Calculated properties

PET-OMat-S (machine-learned potential) run on tetragonal Al5IrHf (space group P4/mmm), Ta-on-Hf substitution, substituted fraction x = 1/4 finished: substitutional energy = 1.1 eV
HSE06+D3(BJ) run on tetragonal Ta2Se (space group P4/nmm), Au-on-Ta substitution (14-fold site), substituted fraction x = 1/16 finished: substitutional energy = 1.5 eV